| Crystal | Case | Method | Remark | Result |
|---|---|---|---|---|
| elementary step CH₂CHCH₂* + * → CH₂CHCH* + H* on Ni₂Al₃(101̄1) with Al termination | - | r2SCAN+rVV10//rev-vdW-DF2 | the same calculation in rev-vdW-DF2 missed its lab check | activation barrier from the adsorbed reactant 1.40 eV |
| the reaction Ir(EtCp)(chd)* → Ir(EtCp)* + chd* on Ir(100) | chd: 1,3-cyclohexadiene | rev-vdW-DF2 | this method missed its lab check; an adsorbed state has a lower form, perhaps behind a barrier; a much lower path may exist; DFT didn't follow the whole path | activation barrier from the adsorbed reactant 2.62 eV |
| reaction Al(CH₃)₃* → Al(CH₃)₂* + CH₃* on Ru(0001) precovered with 2.5 acac per nm² | 1.59 nm² cell, acac: acetylacetonate | r2SCAN+rVV10//rev-vdW-DF2 | the same calculation in rev-vdW-DF2 missed its lab check on clean surfaces' barriers; an adsorbed state may be short-lived; the barrier may be too low, as DFT didn't follow the whole path; the saddle is mainly another motion than the bond's breaking | activation barrier from the adsorbed reactant 0.25 eV |
| Rh(acac)(CO)₂* → Rh(CH₃C(O)CHC(CH₂)O)(CO)₂* + H* on Rh(211) with a CO precoverage of 7.3 per nm² | 1.78 nm² cell, acac: acetylacetonate | RPBE//rev-vdW-DF2 | the barrier may be too high, as the path starts above the reactants' lowest state; the reactant is unbound in this method, so this means little | activation barrier from the adsorbed reactant 0.87 eV |
| the reaction Hf(NH3)Cl3* → Hf(NH3)Cl2* + Cl* on Hf/N-terminated HfN(100) | - | rev-vdW-DF2 | this method missed its lab check | activation barrier from the adsorbed reactant 0.41 eV |
| elementary step MoO₂I₂* → MoOI₂* + O* on C₂H₅-covered Mo(110) with 3.6 preadsorbed C₂H₅ per nm² | A = 1.12 nm² | RPBE//rev-vdW-DF2 | the layer rearranges into a higher form than its reference, and a lower one may exist | activation barrier from the adsorbed reactant 0.58 eV; energy of the transition state relative to the gas-phase reactant -1.97 eV; energy of the transition state less that on the clean surface, both relative to the gas 1.67 eV |
| reaction CoH(PF₃)₄* → CoH(PF₃)₃* + PF₃* on Si-terminated CoSi₂(111) whose surface already holds 2.7 N(CH₃)₂ per nm² | A = 1.49 nm² | r2SCAN+rVV10//rev-vdW-DF2 | the same calculation in rev-vdW-DF2 missed its lab check on clean surfaces' barriers | activation barrier from the adsorbed reactant 1.70 eV; energy of the transition state relative to the gas-phase reactant 0.77 eV; energy of the transition state less that on the clean surface, both relative to the gas -0.52 eV |
| surface reaction AlHI* → AlI* + H* over η2-CuAl(001) (Al/Cu termination, b < c < a setting) | - | RPBE//rev-vdW-DF2 | - | activation barrier from the adsorbed reactant 0.70 eV |
| CH₃F(ads) → CH₃(ads) + F(ads) on Al/Cu-terminated θ-CuAl₂(101) | - | RPBE//rev-vdW-DF2 | - | activation barrier from the adsorbed reactant 0.50 eV; energy of the transition state relative to the gas-phase reactant 0.56 eV |
| elementary step SiH₃Cl* → SiH₂Cl* + H* on CoSi(100) (Co/Si termination, CH₂CHCH₂ precoverage 3.4 nm⁻²) | A = 1.17 nm² | RPBE//rev-vdW-DF2 | the layer rearranges into a higher form than its reference, and a lower one may exist; it may split as it lands; the reactant is unbound in this method, so this means little | activation barrier from the adsorbed reactant 0.19 eV |
| reaction CH3* → CH2* + H* on Si-terminated tetragonal MoSi2(112) precovered with 6.5 CH3 per nm² | A = 1.24 nm² | RPBE//rev-vdW-DF2 | the surface itself rearranges; the layer rearranges into a higher form than its reference, and a lower one may exist; the layer has a lower arrangement that the search missed; may include a further rebuilding of the surface | activation barrier from the adsorbed reactant 0.60 eV |
| reaction ZrCpCl2* → ZrCpCl* + Cl* on Al-terminated D023-ZrAl3(110) | - | optB88-vdW//rev-vdW-DF2 | the same calculation in rev-vdW-DF2 missed its lab check | activation barrier from the adsorbed reactant 0.39 eV |
| reaction Al(CH3CH(CH2)CH3)(dmap)* → Al(dmap)* + CH3CH(CH2)CH3* on Al-terminated NiAl(100) | dmap: 1-dimethylamino-2-propoxide | optB88-vdW//rev-vdW-DF2 | the same calculation in rev-vdW-DF2 missed its lab check; the saddle has no imaginary mode on a rigid slab | activation barrier from the adsorbed reactant 0.60 eV |